First-principles data

We ran transition-state theory on rev-vdW-DF2//r2SCAN+rVV10 (no better than guessing on published processes) on the initial uptake of bis(tert-butylimido)bis(dimethylamido)molybdenum after the inhibitor aniline (100 Pa; a layer with a one-molecule gap in each cell wherever it stays) on bare Mo(110) versus amorphous SiO2 with 4.1 OH per nm² (precursor at 10 Pa) (remark: this method missed its lab check on sticking probabilities; first steps on ideal surfaces, not a film's selectivity; one patch of a glass that a learned potential made; the limits are for a further step that takes 1 s or no time; the slab has a lower form; this approach missed its lab check on selectivity; uptake on Mo(110) is rough; uptake on SiO2 may be too high) and found that its lower estimate of log10 of the relative uptake rate, Mo(110) vs. SiO2, at T = 150 °C is -5.0, its lower estimate of log10 of the relative uptake rate, Mo(110) vs. SiO2, at T = 250 °C is -8.6, its lower estimate of log10 of the relative uptake rate, Mo(110) vs. SiO2, at T = 350 °C is -10.9, its orders of magnitude by which uptake on Mo(110) is faster than on SiO2 at 150 °C, upper limit is -2.3, its orders of magnitude by which uptake on Mo(110) is faster than on SiO2 at 250 °C, upper limit is -3.8 and its orders of magnitude by which uptake on Mo(110) is faster than on SiO2 at 350 °C, upper limit is -4.8.